First-principles data

Compound	Space group	Functional	Result
BiTe3Y	R3m, No. 160	r²SCAN+rVV10 shifted to the HSE06 gap	index of refraction at 589 nm for light polarized perpendicular to the c-axis 4.61; c-axis refractive index at 589 nm 4.86
LuBiO3	R3c	r²SCAN shifted to the HSE06 gap	index of refraction at 589 nm for light polarized perpendicular to the c-axis 2.29; c-axis refractive index at 589 nm 2.26
Bi2O6W	P42/mnm, No. 136	r²SCAN shifted to the HSE06 gap	index of refraction at 589 nm for light polarized perpendicular to the c-axis 2.69; c-axis refractive index at 589 nm 3.17
AlAs2LiNa2	Ibam, No. 72	r²SCAN shifted to the HSE06 gap	refractive index for 589 nm light polarised parallel to the a-axis 3.00; index of refraction along b at a wavelength of 589 nm 2.96; c-axis refractive index at 589 nm 3.14
Ac2NpO6	Pnnm, No. 58	r²SCAN shifted to the HSE06 gap	refractive index for 589 nm light polarised parallel to the a-axis 1.94; index of refraction along b at a wavelength of 589 nm 1.86; c-axis refractive index at 589 nm 1.89
Cl4KTm	C2/c, No. 15	r²SCAN+rVV10 shifted to the HSE06 gap	n(589 nm) at 5° from c 1.64; n(589 nm) nearly ⊥ bc 1.65; index of refraction along b at a wavelength of 589 nm 1.66
C6H8Cl3NO	P21/c, No. 14	r²SCAN+rVV10 shifted to the HSE06 gap	principal refractive index at 589 nm (7° from a) 1.63; index of refraction along b at a wavelength of 589 nm 1.81; principal refractive index at 589 nm (axis nearly normal to the ab plane) 1.84
InO12P3Zr2	R-3c, No. 167	r²SCAN shifted to the HSE06 gap	index of refraction at 589 nm for light polarized perpendicular to the c-axis 1.79; c-axis refractive index at 589 nm 1.82
CsLiMgS2	I-4m2, No. 119	r²SCAN+rVV10 shifted to the HSE06 gap	index of refraction at 589 nm for light polarized perpendicular to the c-axis 1.99; c-axis refractive index at 589 nm 1.98
InMnTe3Ti	P21/m, No. 11	r²SCAN+rVV10 shifted to the HSE06 gap	n(589 nm) at 27° from c 4.09; index of refraction along b at a wavelength of 589 nm 4.41; principal refractive index at 589 nm (41° from a) 4.59
TlBi(SO4)2	R-3	r²SCAN shifted to the HSE06 gap + SOC	index of refraction at 589 nm for light polarized perpendicular to the c-axis 1.89; c-axis refractive index at 589 nm 1.91
Cu4O10Se3	P-1, No. 2	r²SCAN shifted to the HSE06 gap	refractive index at 589 nm for light polarized at 49° to b 1.96; principal refractive index at 589 nm (28° from a) 1.99; n(589 nm) at 31° from c 2.05
Ba2Fe2O5	Imma	r²SCAN+U shifted to the HSE06 gap	refractive index for 589 nm light polarised parallel to the a-axis 2.23; index of refraction along b at a wavelength of 589 nm 2.25; c-axis refractive index at 589 nm 2.22
AmGaO3	P63/mmc, No. 194	r²SCAN shifted to the HSE06 gap	index of refraction at 589 nm for light polarized perpendicular to the c-axis 2.34; c-axis refractive index at 589 nm 2.13
O6PuTa	C2/m, No. 12	r²SCAN shifted to the HSE06 gap	n(589 nm) nearly ⊥ bc 2.94; n(589 nm) at 3° from c 2.99; index of refraction along b at a wavelength of 589 nm 3.03
F4Mn3O2	P42/mnm, No. 136	r²SCAN+U shifted to the HSE06 gap	index of refraction at 589 nm for light polarized perpendicular to the c-axis 1.87; c-axis refractive index at 589 nm 2.04
YCuOSe	P4/nmm	r²SCAN shifted to the HSE06 gap	index of refraction at 589 nm for light polarized perpendicular to the c-axis 2.81; c-axis refractive index at 589 nm 2.67
C13H17NO3	P-1, No. 2	r²SCAN+rVV10 shifted to the HSE06 gap	refractive index at 589 nm for light polarized at 25° to b 1.56; principal refractive index at 589 nm (30° from a) 1.78; n(589 nm) at 51° from c 2.00
Mg3Mn2O8	Cmce, No. 64	r²SCAN+U shifted to the HSE06 gap	refractive index for 589 nm light polarised parallel to the a-axis 2.25; index of refraction along b at a wavelength of 589 nm 2.17; c-axis refractive index at 589 nm 2.17
Br6In2PrRb	R3, No. 146	r²SCAN+rVV10 shifted to the HSE06 gap	index of refraction at 589 nm for light polarized perpendicular to the c-axis 2.07; c-axis refractive index at 589 nm 2.03
Ga2S3	Cm	r²SCAN+rVV10 shifted to the HSE06 gap	index of refraction along b at a wavelength of 589 nm 2.33; principal refractive index at 589 nm (7° from a) 2.35; principal refractive index at 589 nm (axis nearly normal to the ab plane) 2.40
AgGe2LaS6	C2/c, No. 15	r²SCAN shifted to the HSE06 gap	index of refraction along b at a wavelength of 589 nm 2.64; principal refractive index at 589 nm (35° from a) 2.65; n(589 nm) at 14° from c 2.74
C18H16F4N2	P-1, No. 2	r²SCAN+rVV10 shifted to the HSE06 gap	n(589 nm) at 46° from c 1.50; n(589 nm) at 48° from c 1.82; refractive index at 589 nm for light polarized at 36° to b 2.03
K2Mo2O3(O2)4·4H2O	P-1	r²SCAN shifted to the HSE06 gap	n(589 nm) at 50° from c 1.74; n(589 nm) at 40° from c 1.77; refractive index at 589 nm for light polarized at 32° to b 1.80